MoBiO$_4$ in Pnc2, orthorhombic, (010) surface plane, 8.1 Å film by r2SCAN -> electron affinity (EA) 4.19 eV
CdZn$_3$Se$_3$Te in R3m, rhombohedral, neutral zinc on the tellurium site, 32-atom cell, from the pure elements by HSE06 (remark: doubtful: it includes the strain energy of another functional's geometry) -> formation energy 4.01 eV
BaNb$_2$O$_6$ (barium metaniobate) in Pbam, orthorhombic by PBEsol -> θ$_D$^el 452.5 K
AlSi$_2$O$_6$ in C222, orthorhombic by LDA -> near-Fermi-level density of states (DOS, window half-width ≈ 0.4 eV) 0.574 states/eV per atom
BaMgS$_2$ in Pnma, orthorhombic, (001) surface plane, 20.7 Å film by PBEsol -> E$_{vac}$ − E$_{VBM}$ 5.80 eV
Mn$_2$Ni$_4$Zn$_3$ in C2/m, monoclinic, (001) surface plane, 7.4 Å film by HISS -> calculated bandgap energy 0.00 eV
La$_2$Ni$_4$P$_3$ in I$\bar{4}$m2, tetragonal, (100) surface plane, 3.9 Å film by PBEsol -> near-Fermi-level density of states (DOS, window half-width ≈ 0.2 eV) 1.036 states/eV per atom
CaAuCuGe$_2$ in I$\bar{4}$m2, tetragonal, (100) surface plane, 6.3 Å film by LDA (remark: doubtful: it includes the strain energy of another functional's geometry) -> surface energy 1.28 J/m²